* chalcopyrite lithium gallium telluride: r²SCANh net magnetic moment μ 0.00 μ_B/atom
* In₃TlLi₆ (P2₁/m): r²SCAN net magnetic moment μ 0.00 μ_B/atom
* Cu₂Ti₃O (P4₁32): r²SCAN+rVV10 net magnetic moment μ 0.00 μ_B/atom
* Th2IrBr2 (R-3m): rev-vdW-DF2 net magnetic moment μ 0.00 μ_B/atom
* ZrSrGeO₅ (C2/c): HSE06 net magnetic moment μ 0.00 μ_B/atom
* magnesium selenite (Pnma): r²SCAN+rVV10 net magnetic moment μ 0.00 μ_B/atom
* Zr3Cu3Sn3H2 (P-62m): r²SCAN net magnetic moment μ 0.00 μ_B/atom
* ZrHf₄C₄ (I4/m): r²SCAN net magnetic moment μ 0.00 μ_B/atom